DFT results

Formula & System & Theory & Remark & Result \\
\hline
amorphous In-Ga mixed oxide with a molar In-to-Ga ratio of 2:1 & O atom (bonded to 3 In and 1 Ga at 1.86 to 2.56 Å), defect-free, quenched sample 3 & r2SCAN with semicore states & such values missed their lab check; a learned potential made the glass & quadrupole coupling C_Q of ¹⁷O 4.19 MHz \\
pristine iridium (111) substrate & C atom (in C7H9; bonded to H and 2 C, and to Ir of the surface; C-C 1.49 to 1.50 Å, C-surface Ir 2.12 Å) of the adsorbed product of the step Ru(EtCp)2 → Ru(EtCp)* + EtCp*, coverage 0.98 per nm² & PBEsol ΔSCF on r2SCAN+rVV10 geometries & not checked against measurements; the product may have lower forms & core-level C 1s binding-energy shift (relative to C bonded to H, 2 C and Ru in gaseous Ru(EtCp)2, the lower in binding energy of 2 such, after adding the adsorbate-free surface's work function) -0.23 eV \\
bare Cu(111) & Cl atom (bonded to C; one of 2 alike) of intact adsorbed CCl4, coverage 1.14 per nm² & r2SCAN ΔSCF on r2SCAN+rVV10 geometries & not checked against measurements; at best metastable, as a reacted form is lower; a charge-transfer final state, so the main line may lie higher & core-level Cl 2p3/2 binding-energy shift (relative to Cl bonded to C in gaseous CCl4, after adding the adsorbate-free surface's work function) -1.97 eV; final-state (screening) part of the Cl 2p3/2 shift (relative to Cl bonded to C in gaseous CCl4, after adding the adsorbate-free surface's work function) -2.98 eV \\
hydroxylated α-Al$_2$O$_3$ (0001) with a bridging OH density of 15.3 nm⁻² & reaction O-H* + AlHMe2 → O-AlMe2* + H2 (first ligand exchange), 1.37 nm² cell & r2SCAN+rVV10 & - & zero-point correction to the adsorption energy before reaction 0.08 eV \\
free-standing Hf$_{0.5}$Zr$_{0.5}$O$_2$ slab (parent phase: antipolar orthorhombic Pbca, orientation: (001), cation layers: 6) & indexed on a 10.0 × 5.2 × 5.1 Å cell, Hf and Zr in alternate planes, at +3% biaxial strain, bare & LDA on r2SCAN+rVV10 geometries & not checked against measurements; it may have no barrier to the lower form; only metastable & surface energy (mean of both faces, relative to the equally strained crystal) 1.8 J/m2; energy relative to the bulk monoclinic (P21/c) phase without strain 675.8 meV per cation; magnitude of the difference between its faces' vacuum levels 0.14 eV \\
borosilicate glass with four B to 15 Si (modelled as Si30B8O72) & reaction Si-O + H2 → Si-H + H-O of one molecule with one Si-O bond, at one 1.63 Å bond picked as typical, with the attacked Si bonded to 4 O, and the leaving O to 2 Si at an angle of 126° to the bond & r2SCAN+rVV10 & the glass is a bond-switching model & zero-point correction to the energy of the molecule beside the bond before it reacts (relative to the free gas and the empty glass) 0.07 eV; zero-point correction to the transition-state energy (relative to the free gas and the empty glass) 0.13 eV; zero-point correction to the reaction energy (from the free gas and the empty glass) 0.26 eV \\
protolytic elimination of HCl from CoCl$_2$ + HCOOH to form Co(HCOO)Cl in the gas phase & - & transition-state theory with Eckart tunneling on r2SCAN-D4//ωB97X-D3(BJ) & the same calculation in ωB97M-V missed its lab check on rates; overstated, as the saddle lies below the reactants & log10 of the rate constant in cm³ molecule⁻¹ s⁻¹ (100 °C, high-pressure limit) -11.2; log10 of the rate constant in cm³ molecule⁻¹ s⁻¹ (200 °C, high-pressure limit) -11.0; log10 of the rate constant in cm³ molecule⁻¹ s⁻¹ (300 °C, high-pressure limit) -11.0; log10 of the rate constant in cm³ molecule⁻¹ s⁻¹ (400 °C, high-pressure limit) -11.1 \\
reaction AlH(Cp)* → Al(Cp)* + H* on Al/Cu-terminated θ-CuAl2(101) & - & harmonic transition-state theory on RPBE//rev-vdW-DF2 & no saddle, as the path falls straight to the products & log10 of the forward rate constant in s⁻¹ (200 °C) 10.4; log10 of the forward rate constant in s⁻¹ (300 °C) 10.8; log10 of the forward rate constant in s⁻¹ (400 °C) 11.1; log10 of the backward rate constant in s⁻¹ (300 °C, per site at unit coverages) 8.4 \\